Simulation summary

r2SCAN+U gives WO3 (I-42d) a density of 5.71 g/cm³. Experiment gives WO3 (α) a density of 7.29 g/cm³ (theoretical (fully dense) density).

r2SCAN gives Ba3ScBiSb2 (C2/m) a density of 5.06 g/cm³, an energy above competing phases of 44 meV/atom and a cohesive energy of 3.68 eV/atom.

r2SCAN+rVV10 predicts that KRhTe2 (R-3m) has a density of 5.96 g/cm³, an energy above competing phases of 16 meV/atom and a cohesive energy of 3.64 eV/atom.

r2SCAN predicts that Be10O7N2 (#156) has a density of 2.93 g/cm³, an energy above competing phases of 38 meV/atom and a cohesive energy of 6.03 eV/atom.

r2SCAN predicts that SiN2 (#187) has a density of 3.97 g/cm³, an energy above competing phases of 1020 meV/atom and a cohesive energy of 4.73 eV/atom.

r2SCAN gives Sc4ZrAu5 (#83) a density of 10.73 g/cm³, a cohesive energy of 4.68 eV/atom and a states at Fermi level of 0.617 per eV per atom.

r2SCAN+rVV10 predicts that Cs2Sn2O3 (I213) has a density of 5.18 g/cm³, an energy above competing phases of -47 meV/atom and a cohesive energy of 4.06 eV/atom. Experimentally, Cs2Sn2O3 (orthorhombic, Pnma) has a density of 4.84 g/cm³.

r2SCAN+rVV10 predicts that K3AgAl4O8 (#14) has a density of 3.53 g/cm³ and an energy above competing phases of 31 meV/atom.